First-principles data

Pb₃MgS₄ (space group Pmm2, orthorhombic) by PET-OMat-S (machine-learned potential) => Hill shear modulus 20.94 GPa, polycrystalline Young's modulus (Hill) 53.39 GPa, VRH Poisson's ratio 0.275, polycrystalline longitudinal sound velocity 3.287 km s⁻¹, polycrystalline shear wave velocity 1.832 km s⁻¹, θD from elastic constants 205.7 K
CdMg₅SSe₅ (space group P3m1, trigonal) by GGA-PBEsol => Hill shear modulus 14.90 GPa, polycrystalline Young's modulus (Hill) 40.67 GPa, elastic modulus C11 71.91 GPa, elastic modulus C12 42.88 GPa, elastic modulus C13 37.09 GPa
Be₄FeGe (space group F4̄3m, cubic), on the lattice of Be4FeSi by PET-OMat-S (machine-learned potential) => Hill shear modulus 153.0 GPa, polycrystalline Young's modulus (Hill) 363.7 GPa, elastic modulus C11 427.4 GPa, elastic modulus C12 78.09 GPa, elastic modulus C44 140.1 GPa, VRH Poisson's ratio 0.188
YCuTe₂ (space group P3̄m1, trigonal) by PET-OMat-S+D3(BJ) (machine-learned potential) => Hill shear modulus 29.26 GPa, polycrystalline Young's modulus (Hill) 76.01 GPa, elastic modulus C11 101.5 GPa, elastic modulus C12 44.83 GPa, elastic modulus C13 38.17 GPa, elastic modulus C33 123.1 GPa
Hg₄STe₃ (space group P3m1, trigonal) by PET-OMat-S (machine-learned potential) => Hill shear modulus 13.13 GPa, polycrystalline Young's modulus (Hill) 35.07 GPa, elastic modulus C11 53.39 GPa, elastic modulus C12 29.72 GPa, elastic modulus C13 22.70 GPa, elastic modulus C33 62.86 GPa
Sc5InGaN7 (space group R3m) by PET-OMat-S (machine-learned potential) => Hill shear modulus 119.0 GPa, polycrystalline Young's modulus (Hill) 295.5 GPa, elastic modulus C11 369.9 GPa, elastic modulus C12 117.5 GPa, elastic modulus C13 87.94 GPa, elastic modulus C33 386.0 GPa
TiGeSe (space group P4/nmm, tetragonal) by PET-MAD-S 1.6 (machine-learned potential) => Hill shear modulus 67.21 GPa, polycrystalline Young's modulus (Hill) 166.8 GPa, elastic modulus C11 184.3 GPa, elastic modulus C12 79.53 GPa, elastic modulus C13 66.43 GPa, elastic modulus C33 174.2 GPa
V₄Mo₃Ru (space group P4/mmm, tetragonal) by PET-OMat-S (machine-learned potential) => Hill shear modulus 74.27 GPa, polycrystalline Young's modulus (Hill) 200.6 GPa, elastic modulus C11 374.1 GPa, elastic modulus C12 154.6 GPa, elastic modulus C13 144.4 GPa, elastic modulus C33 381.6 GPa
Sc₃Hf₂TaIr₆ (space group Cmmm, orthorhombic) by MACE-MPA-0 (machine-learned potential) => Hill shear modulus 56.53 GPa, polycrystalline Young's modulus (Hill) 153.0 GPa, VRH Poisson's ratio 0.353, polycrystalline longitudinal sound velocity 4.092 km s⁻¹, polycrystalline shear wave velocity 1.948 km s⁻¹, θD from elastic constants 253.9 K
TiTaNi2Al4 (space group Pmm2) by PET-OMat-S (machine-learned potential) => Hill shear modulus 26.98 GPa, polycrystalline Young's modulus (Hill) 75.93 GPa, VRH Poisson's ratio 0.407, polycrystalline longitudinal sound velocity 5.152 km s⁻¹, polycrystalline shear wave velocity 2.041 km s⁻¹, θD from elastic constants 282.0 K
CdGa₂S₂Se₂ (space group P1, triclinic) by PET-OMat-S (machine-learned potential) => Hill shear modulus 20.09 GPa, polycrystalline Young's modulus (Hill) 50.46 GPa, VRH Poisson's ratio 0.256, polycrystalline longitudinal sound velocity 3.717 km s⁻¹, polycrystalline shear wave velocity 2.129 km s⁻¹, θD from elastic constants 239.7 K
Ti₅Cu₆Al (space group Immm, orthorhombic) by MACE-MPA-0 (machine-learned potential) => Hill shear modulus 26.94 GPa, polycrystalline Young's modulus (Hill) 75.11 GPa, VRH Poisson's ratio 0.394, polycrystalline longitudinal sound velocity 4.953 km s⁻¹, polycrystalline shear wave velocity 2.071 km s⁻¹, θD from elastic constants 287.6 K